Simulation summary

CuHg2InSe4 [I-42m], carriers: holes by HSE06 → hole mass mh along the lowest-mass direction with the HSE06 hybrid functional 0.66 m_0, largest principal hole effective mass (HSE06) 0.81 m_0, assured hole density-of-states effective mass (HSE06) 0.51 m_0, Nv*K* for holes (HSE06) 0.6, assured hole complexity factor calculated with the HSE06 hybrid functional 0.6, HSE06 minimum direct VB1–VB2 splitting near the VBM 0.06 eV
Si2BP [I-42d], carriers: holes by HSE06 → hole mass mh along the lowest-mass direction with the HSE06 hybrid functional 0.35 m_0, largest principal hole effective mass (HSE06) 0.39 m_0, assured hole density-of-states effective mass (HSE06) 0.70 m_0, Nv*K* for holes (HSE06) 2.7, assured hole complexity factor calculated with the HSE06 hybrid functional 2.7, HSE06 minimum direct VB1–VB2 splitting near the VBM 0.02 eV
AgZnInSe3 [Cc], carriers: holes by HSE06 → hole mass mh along the lowest-mass direction with the HSE06 hybrid functional 0.29 m_0, largest principal hole effective mass (HSE06) 1.98 m_0, assured hole density-of-states effective mass (HSE06) 0.76 m_0, Nv*K* for holes (HSE06) 1.3, assured hole complexity factor calculated with the HSE06 hybrid functional 1.3, HSE06 minimum direct VB1–VB2 splitting near the VBM 0.06 eV
Mg3TeO6 (magnesium orthotellurate) [R-3], carriers: holes by HSE06 → hole mass mh along the lowest-mass direction with the HSE06 hybrid functional 5.68 m_0, largest principal hole effective mass (HSE06) 5.90 m_0, assured hole density-of-states effective mass (HSE06) 8.77 m_0, Nv*K* for holes (HSE06) 2.8, assured hole complexity factor calculated with the HSE06 hybrid functional 2.8, HSE06 minimum direct VB1–VB2 splitting near the VBM 0.12 eV
Ag2BeGeS4 [I-4], carriers: holes by HSE06 → hole mass mh along the lowest-mass direction with the HSE06 hybrid functional 1.10 m_0, largest principal hole effective mass (HSE06) 1.23 m_0, assured hole density-of-states effective mass (HSE06) 1.21 m_0, Nv*K* for holes (HSE06) 1.9, assured hole complexity factor calculated with the HSE06 hybrid functional 1.3, HSE06 minimum direct VB1–VB2 splitting near the VBM 0.26 eV
rhombohedral lanthanum tungsten nitride, carriers: holes by HSE06 → hole mass mh along the lowest-mass direction with the HSE06 hybrid functional 1.33 m_0, largest principal hole effective mass (HSE06) 1.34 m_0, assured hole density-of-states effective mass (HSE06) 3.06 m_0, Nv*K* for holes (HSE06) 3.5, assured hole complexity factor calculated with the HSE06 hybrid functional 3.5, HSE06 minimum direct VB1–VB2 splitting near the VBM 0.63 eV
Ca3Ga3TaSi2O14 (CTGS) [P321], carriers: holes by HSE06 → hole mass mh along the lowest-mass direction with the HSE06 hybrid functional 3.87 m_0, largest principal hole effective mass (HSE06) 16 m_0, assured hole density-of-states effective mass (HSE06) 7.37 m_0, Nv*K* for holes (HSE06) 1.8, assured hole complexity factor calculated with the HSE06 hybrid functional 1.4, HSE06 minimum direct VB1–VB2 splitting near the VBM 0.01 eV
LuBi3O6 [R-3], carriers: holes by HSE06 → hole mass mh along the lowest-mass direction with the HSE06 hybrid functional 2.65 m_0, largest principal hole effective mass (HSE06) 6.81 m_0, assured hole density-of-states effective mass (HSE06) 2.33 m_0, Nv*K* for holes (HSE06) 3.1, assured hole complexity factor calculated with the HSE06 hybrid functional 1.0, HSE06 minimum direct VB1–VB2 splitting near the VBM 0.09 eV
Al2GeSe [I-42d], carriers: holes by HSE06 → hole mass mh along the lowest-mass direction with the HSE06 hybrid functional 0.57 m_0, largest principal hole effective mass (HSE06) 0.82 m_0, assured hole density-of-states effective mass (HSE06) 1.54 m_0, Nv*K* for holes (HSE06) 6.3, assured hole complexity factor calculated with the HSE06 hybrid functional 1.9, HSE06 minimum direct VB1–VB2 splitting near the VBM 0.02 eV
CdGaON [Pca21], carriers: holes by HSE06 → hole mass mh along the lowest-mass direction with the HSE06 hybrid functional 0.78 m_0, largest principal hole effective mass (HSE06) 4.14 m_0, assured hole density-of-states effective mass (HSE06) 1.83 m_0, Nv*K* for holes (HSE06) 1.8, assured hole complexity factor calculated with the HSE06 hybrid functional 1.8, HSE06 minimum direct VB1–VB2 splitting near the VBM 0.02 eV
double perovskite barium indium niobate, carriers: holes by HSE06 → hole mass mh along the lowest-mass direction with the HSE06 hybrid functional 2.08 m_0, largest principal hole effective mass (HSE06) 2.08 m_0, assured hole density-of-states effective mass (HSE06) 4.24 m_0, Nv*K* for holes (HSE06) 4.7, assured hole complexity factor calculated with the HSE06 hybrid functional 3.4, HSE06 minimum direct VB1–VB2 splitting near the VBM 0.00 eV
Al5As3Se3 [Pmm2], carriers: holes by HSE06 → hole mass mh along the lowest-mass direction with the HSE06 hybrid functional 0.39 m_0, assured hole density-of-states effective mass (HSE06) 2.32 m_0, Nv*K* for holes (HSE06) 3.2, assured hole complexity factor calculated with the HSE06 hybrid functional 3.2, HSE06 minimum direct VB1–VB2 splitting near the VBM 0.41 eV
Li4VO4F [P21], carriers: both by HSE06 → hole mass mh along the lowest-mass direction with the HSE06 hybrid functional 5.24 m_0, largest principal hole effective mass (HSE06) 17.41 m_0, assured hole density-of-states effective mass (HSE06) 5.18 m_0, Nv*K* for holes (HSE06) 2.2, assured hole complexity factor calculated with the HSE06 hybrid functional 0.8, HSE06 minimum direct VB1–VB2 splitting near the VBM 0.00 eV
InGeSe [R-3m], carriers: holes by HSE06 → hole mass mh along the lowest-mass direction with the HSE06 hybrid functional 0.16 m_0, largest principal hole effective mass (HSE06) 2.05 m_0, assured hole density-of-states effective mass (HSE06) 0.83 m_0, Nv*K* for holes (HSE06) 2.8, assured hole complexity factor calculated with the HSE06 hybrid functional 2.8, HSE06 minimum direct VB1–VB2 splitting near the VBM 0.08 eV
Bi2In2Se5 [R3m], carriers: holes by HSE06 → hole mass mh along the lowest-mass direction with the HSE06 hybrid functional 0.19 m_0, largest principal hole effective mass (HSE06) 0.32 m_0, assured hole density-of-states effective mass (HSE06) 0.21 m_0, Nv*K* for holes (HSE06) 0.7, assured hole complexity factor calculated with the HSE06 hybrid functional 0.7, HSE06 minimum direct VB1–VB2 splitting near the VBM 0.86 eV